With r2SCAN ΔSCF on r2SCAN+rVV10 geometries, we obtain for a surface Al atom (bonded to 3 N, and to P of the adsorbate; 1.7 Å below the adsorbate-free surface's top heavy atom) beside intact adsorbed PH3 on AlN(0001) with 0.75 F per top-layer Al atom (at a coverage of 1.00/nm²) (remark: its lab check passed, but had no case like this; the slab has an unscreened polarization field; the slab's own field lowers the top's lines by roughly 0.55 eV against the substrate's; a bond of the surface opens) an Al 2p3/2 relative binding energy (substrate line set to zero) of 0.01 eV and an initial-state part of BE(Al 2p3/2) − BE(substrate Al 2p3/2) of -0.02 eV.
Calculations on an Al atom (bonded to 3 H and N, and to O of the surface) of intact adsorbed AlH3(NEtMe2) on hydroxylated α-Al<sub>2</sub>O<sub>3</sub>(0001) surface with 15.3 bridging OH groups per nm² (at a coverage of 0.73/nm²) with r2SCAN ΔSCF on r2SCAN+rVV10 geometries (remark: not checked against measurements) yield a core-level Al 2p3/2 binding-energy shift (relative to Al bonded to 3 H and N in gaseous AlH3(NEtMe2)) of -1.05 eV, an initial-state part of the Al 2p3/2 shift (relative to Al bonded to 3 H and N in gaseous AlH3(NEtMe2)) of 0.07 eV and a final-state (screening) part of the Al 2p3/2 shift (relative to Al bonded to 3 H and N in gaseous AlH3(NEtMe2)) of -1.12 eV.